DFT results

Task: estimate the one-shot HSE06 on r²SCAN+rVV10 orbitals and geometries result for an unsupported MgO(100) film (NaCl structure, Fm-3m, 7 cation layers) (3×3 cell with bare faces: 1 Zn substituted for Mg, 79 Å² cell, dopant layer = 2nd cation layer from the surface) (remark: not checked against measurements).
Answer: solution energy (taking up wurtzite ZnO and giving off rock-salt MgO) 0.190 eV per Zn

Q: What does PBEsol on r²SCAN+rVV10 geometries give for a free-standing Hf0.5Zr0.5O2 slab (parent phase: monoclinic P21/c, orientation: (001), cation layers: 6) (Hf and Zr alternating by plane, 2×1 in-plane cell, bare surfaces, substitutional Zn on Hf (1) and O vacancies (1) per 53 Å² cell, dopants in the outermost cation layer at the face with the lower undoped vacuum level) (remark: not checked against measurements)?
A: The E_sol relative to wurtzite ZnO (taken up) and monoclinic HfO2 (given off) is -0.331 eV per Zn and the vacuum-level offset relative to its undoped value (high-E_vac face minus low-E_vac face, labelled prior to doping) is 0.06 eV.